r²SCAN+rVV10 run on Pb5SnSe6 [P-3m1] (remark: doubtful: it includes the strain energy of another functional's geometry) finished: ΔE_f = -0.65 eV atom⁻¹
DFT-HSE06 run on Pd2Pb [P63/mmc] (remark: doubtful: it includes the strain energy of another functional's geometry) finished: ΔE_f = -0.43 eV atom⁻¹
PET-OMat-S+D3(BJ) (machine-learned potential) run on CS2 [Pnma] finished: ΔE_f = 0.20 eV atom⁻¹
DFT-HSE06 run on Ni2In [Cmcm] (remark: doubtful: it includes the strain energy of another functional's geometry) finished: ΔE_f = -0.07 eV atom⁻¹
DFT-PBEsol run on Hf5Pt3 [P4/mmm] finished: ΔE_f = -0.81 eV atom⁻¹
DFT (LDA) run on CsTlCu2I4 [I222] (remark: doubtful: it includes the strain energy of another functional's geometry) finished: ΔE_f = -0.73 eV atom⁻¹
DFT-r2SCAN run on LaCoIn4 [Cmcm] finished: ΔE_f = -0.37 eV atom⁻¹
HSE06+D3(BJ) run on SbGaSe2Te [Cm] (remark: doubtful: it includes the strain energy of another functional's geometry) finished: ΔE_f = -0.28 eV atom⁻¹
r²SCAN+rVV10 run on SnH3BrClF [Pnma] finished: ΔE_f = -0.40 eV atom⁻¹
r²SCAN+rVV10 run on NiSnBi [R-3m] (remark: doubtful: it includes the strain energy of another functional's geometry) finished: ΔE_f = -0.06 eV atom⁻¹
AM05 run on Mg3Sc4Al [P4/mmm] finished: ΔE_f = -0.14 eV atom⁻¹
rev-vdW-DF2 run on LaInSe3 [R3m] finished: ΔE_f = -1.18 eV atom⁻¹
DFT-HSE06 run on Ba2Mg4PdPt [Pm] (remark: doubtful: it includes the strain energy of another functional's geometry) finished: ΔE_f = -0.56 eV atom⁻¹
AM05 run on Hf2Pd3Si4 [P-3m1] finished: ΔE_f = -0.36 eV atom⁻¹
DFT-r2SCAN run on RbPuCO5 [P63/mmc] finished: ΔE_f = -2.49 eV atom⁻¹
DFT-r2SCAN run on HfNb3Co8Cu4 [Pm-3m] finished: ΔE_f = 0.02 eV atom⁻¹
TPSS run on post-perovskite gallia (remark: doubtful: it includes the strain energy of another functional's geometry) finished: ΔE_f = -1.68 eV atom⁻¹; vs experimental value: Ga2O3 (C2/m): formation enthalpy = -256 kcal/mol
r²SCAN-L run on PbLiSeF [P4/nmm] finished: ΔE_f = -1.60 eV atom⁻¹
DFT-PBEsol run on Be3Pb4S3Se4 [R3m] finished: ΔE_f = -0.41 eV atom⁻¹
DFT-PBEsol run on tantalum phosphide (TaP) [P63/mmc] finished: ΔE_f = -0.38 eV atom⁻¹
DFT-r2SCAN run on V3Mn2Al [P4/mmm] finished: ΔE_f = -0.13 eV atom⁻¹
DFT-HSE06 run on CdGaSbSe [R3m] (remark: doubtful: it includes the strain energy of another functional's geometry) finished: ΔE_f = -0.49 eV atom⁻¹
DFT-r2SCAN run on LaLu2NbO7 [Cmcm] finished: ΔE_f = -3.66 eV atom⁻¹
DFT-r2SCAN run on Ag3TeSe4 [Pm-3m], C2/m site ordering, fraction of unlike pairs = 50% finished: ΔE_f = -0.06 eV atom⁻¹